Q: What does r2SCAN-D4//PBE0-D3(BJ) give for the gas-phase reaction IrO2 → IrO + O (remark: not checked against measurements; spin-orbit coupling is treated only roughly)?
A: The reaction enthalpy at 298 K is 549.2 kJ/mol.

Q: What does ωB97M-V//PBE0-D3(BJ) give for the gas-phase reaction AlH2(CH3CH(CH3)O) → AlH3 + CH3C(CH3)O (remark: this method missed its lab check)?
A: The reaction enthalpy at 298 K is 185.8 kJ/mol.

Q: What does ωB97M-V//PBE0-D3(BJ) give for the gas-phase reaction Ta(NEtMe)5 + HF → TaF(NEtMe)4 + HNEtMe (remark: not checked against measurements)?
A: The reaction enthalpy at 298 K is -118.2 kJ/mol, the Gibbs energy of reaction at 298 K and 1 bar is -138 kJ/mol, the Gibbs energy of reaction at 500 K and 1 bar is -150 kJ/mol and the Gibbs energy of reaction at 700 K and 1 bar is -162 kJ/mol.

Task: estimate the ωB97M-V//ωB97X-D3(BJ) result for the homogeneous gas reaction MoOF4 + CH3OH → Mo(CH3O)(OH)F4 (addition route) (remark: not checked against measurements).
Answer: reaction enthalpy at 298 K 6.6 kJ/mol, Gibbs energy of reaction at 100 °C and 1 bar 62.5 kJ/mol, Gibbs energy of reaction at 200 °C and 1 bar 77.7 kJ/mol, Gibbs energy of reaction at 300 °C and 1 bar 92.5 kJ/mol and Gibbs energy of reaction at 400 °C and 1 bar 107.2 kJ/mol

Task: estimate the CCSD(T)//ωB97X-D3(BJ) result for the vapor-phase ligand metathesis of SiH2Cl2 with Zn(C2H5)2 giving SiHCl2CH2CH3 and ZnH(C2H5) (remark: not checked against measurements).
Answer: reaction enthalpy at 298 K -32.8 kJ/mol

Q: What does r2SCAN-D4//PBE0-D3(BJ) give for the gas-phase reaction TeCl2 + H2O → TeCl(OH) + HCl (remark: not checked against measurements)?
A: The reaction enthalpy at 298 K is 42.7 kJ/mol.

Task: estimate the ωB97M(2)//PBE0-D3(BJ) result for the gas-phase reaction Mo(NEt2)5 → MoH(NEt2)4 + EtN=CHMe (remark: not checked against measurements).
Answer: reaction enthalpy at 298 K 83.4 kJ/mol

Task: estimate the r2SCAN+rVV10//PBE0-D3(BJ) result for the gas-phase reaction Al(CH3CH(CH2)CH3)2(N(CH3)2) → Al(CH3CH(CH2)CH2)(CH3CH(CH2)CH3) + HN(CH3)2 (remark: not checked against measurements).
Answer: reaction enthalpy at 298 K 193.2 kJ/mol

Q: What does PBE0-D3(BJ) give for the gas-phase reaction MoCl4(PMe3)2 + H2 → MoHCl3(PMe3)2 + HCl (remark: not checked against measurements)?
A: The reaction enthalpy at 298 K is 80.7 kJ/mol and the reaction entropy at 298 K and 1 bar is 19 J/(mol K).

Task: estimate the ωB97M(2)//PBE0-D3(BJ) result for the gas-phase reaction Ca(iPr-amd)2 + H2O → Ca(OH)(iPr-amd) + HiPr-amd (iPr-amd: N,N'-diisopropylacetamidinato) (remark: not checked against measurements).
Answer: reaction enthalpy at 298 K 43.3 kJ/mol

Task: estimate the PW6B95-D3(BJ)//ωB97X-D3(BJ) result for gas-phase silyl group transfer between HfF4 and Si2H6 producing Hf(SiH3)F3 and SiH3F (remark: not checked against measurements).
Answer: reaction enthalpy at 298 K 92.0 kJ/mol

Q: What does RPBE//PBE0-D3(BJ) give for the gas-phase reaction Al(iPr-amd)Cl2 → Al(CH3)Cl2 + CH3CH(CH3)NC(CH3)NCHCH3 (iPr-amd: N,N'-diisopropylacetamidinate) (remark: not checked against measurements)?
A: The reaction enthalpy at 298 K is 205.5 kJ/mol.

Q: What does r2SCAN-D4//ωB97X-D3(BJ) give for the vapor-phase ligand metathesis of SiH3N(CH3)2 with SiCl4 giving SiH2ClN(CH3)2 and SiHCl3 (remark: not checked against measurements)?
A: The reaction enthalpy at 298 K is -26.4 kJ/mol.

Q: What does ωB97M(2)//PBE0-D3(BJ) give for the gas-phase reaction Rh(C5Me5)(chd) + H2 → RhH(chd) + C5Me5H (chd: 1,3-cyclohexadiene) (remark: not checked against measurements; far from the other functionals)?
A: The reaction enthalpy at 298 K is 281.9 kJ/mol.

Task: estimate the PBE0-D3(BJ) result for the gas-phase reaction CH3N(CH3)CH2CHCH2 → HN(CH3)2 + CH2CCH2 (remark: not checked against measurements).
Answer: reaction enthalpy at 298 K 122.1 kJ/mol and reaction entropy at 298 K and 1 bar 162 J/(mol K)

Task: estimate the PBE0-D3(BJ) result for the gas-phase reaction CH2CHI → C2H2 + HI (remark: not checked against measurements).
Answer: reaction enthalpy at 298 K 152.1 kJ/mol and reaction entropy at 298 K and 1 bar 123 J/(mol K)

Q: What does PBE0-D3(BJ) give for the gas-phase reaction SiF3(OMe) → SiHF3 + HCHO (remark: not checked against measurements)?
A: The reaction enthalpy at 298 K is 204.8 kJ/mol and the reaction entropy at 298 K and 1 bar is 145 J/(mol K).

Task: estimate the CCSD(T)//PBE0-D3(BJ) result for the gas-phase reaction Mo(C6H6)(CO)3 → Mo(CO)3 + C6H6 (remark: not checked against measurements).
Answer: reaction enthalpy at 298 K 277.7 kJ/mol

Q: What does r2SCAN-D4//ωB97X-D3(BJ) give for the vapor-phase ligand metathesis of RuOF4 with AlH3 giving RuH(O)F3 and AlH2F (remark: not checked against measurements; a species has a lower, rearranged form)?
A: The reaction enthalpy at 298 K is -201.3 kJ/mol.

Task: estimate the RPBE//PBE0-D3(BJ) result for the gas-phase reaction CH3CHNC(CH3)NC(CH2)CH3 → CH3CHNC(CH3)NH + CH2CCH2 (remark: not checked against measurements).
Answer: reaction enthalpy at 298 K 101.1 kJ/mol

Q: What does ωB97M-V//PBE0-D3(BJ) give for the gas-phase reaction GeH3(NEtMe) → GeH2 + HNEtMe (remark: not checked against measurements)?
A: The reaction enthalpy at 298 K is 137.7 kJ/mol, the Gibbs energy of reaction at 298 K and 1 bar is 91 kJ/mol, the Gibbs energy of reaction at 500 K and 1 bar is 58 kJ/mol and the Gibbs energy of reaction at 700 K and 1 bar is 27 kJ/mol.

Task: estimate the rev-vdW-DF2//PBE0-D3(BJ) result for the gas-phase reaction Ru(hfac)2(CO)2 → Ru(hfac)(CO)2 + hfac (hfac: hexafluoroacetylacetonate) (remark: not checked against measurements).
Answer: reaction enthalpy at 298 K 357.9 kJ/mol

Task: estimate the PBE0-D3(BJ) result for the gas-phase reaction Mo(OtBu)5 → Mo(OH)(OtBu)4 + Me2C=CH2 (remark: not checked against measurements).
Answer: reaction enthalpy at 298 K 57.2 kJ/mol and reaction entropy at 298 K and 1 bar 199 J/(mol K)

Task: estimate the PBE0-D3(BJ)//ωB97X-D3(BJ) result for the gas-phase reaction SiCl3(CH2CH2CH3) + SiH(OSiH3)3 → Si(OSiH3)3(SiCl2(CH2CH2CH3)) + HCl (second reactant: a molecular model of a hydride; surface modeled: silica) (remark: not checked against measurements).
Answer: reaction enthalpy at 298 K 90.2 kJ/mol

Q: What does ωB97M-V//PBE0-D3(BJ) give for the gas-phase reaction MoF5 + NH3 → MoF4(NH2) + HF (remark: not checked against measurements)?
A: The reaction enthalpy at 298 K is -20.2 kJ/mol, the Gibbs energy of reaction at 298 K and 1 bar is -15 kJ/mol, the Gibbs energy of reaction at 500 K and 1 bar is -12 kJ/mol and the Gibbs energy of reaction at 700 K and 1 bar is -12 kJ/mol.

Q: What does CCSD(T)//ωB97X-D3(BJ) give for the gas-phase protolysis TaF5 + HN(CH3)2 → Ta(N(CH3)2)F4 + HF (remark: the same calculation in ωB97M-V missed its lab check on transition metals' reaction enthalpies)?
A: The reaction enthalpy at 298 K is 39.2 kJ/mol.

Task: estimate the r2SCAN-D4//PBE0-D3(BJ) result for the gas-phase reaction Mo(NEt2)4 → MoH(NEt2)3 + EtN=CHMe (remark: not checked against measurements; a ground state's spin is unsure).
Answer: reaction enthalpy at 298 K 137.9 kJ/mol

Q: What does PBE0-D3(BJ)//ωB97X-D3(BJ) give for the protonolysis reaction BCl3(g) + H2O2(g) → BCl2OOH(g) + HCl(g)?
A: The reaction enthalpy at 298 K is -44.2 kJ/mol.

Task: estimate the CCSD(T)//ωB97X-D3(BJ) result for the gas-phase ligand exchange MoO2I2 + SiH3N(CH3)2 → MoO2(N(CH3)2)I + SiH3I (remark: not checked against measurements).
Answer: reaction enthalpy at 298 K -17.3 kJ/mol

Q: What does r2SCAN-D4//PBE0-D3(BJ) give for the gas-phase reaction BH2(OMe) → BH3 + HCHO (remark: not checked against measurements)?
A: The reaction enthalpy at 298 K is 249.2 kJ/mol.

Q: What does optB88-vdW//PBE0-D3(BJ) give for the gas-phase reaction Rh(acac)(cod) → Rh(cyclo[CH2CH2CHCHCH2CHCHCH])(acac) + H (acac: acetylacetonate, cod: 1,5-cyclooctadiene) (remark: not checked against measurements)?
A: The reaction enthalpy at 298 K is 356.2 kJ/mol.

Task: estimate the ωB97M-V//PBE0-D3(BJ) result for the gas-phase reaction Hdmap → CH3C(CH2)OH + HN(CH3)2 (Hdmap: 1-dimethylamino-2-propanol) (remark: not checked against measurements).
Answer: reaction enthalpy at 298 K 62.7 kJ/mol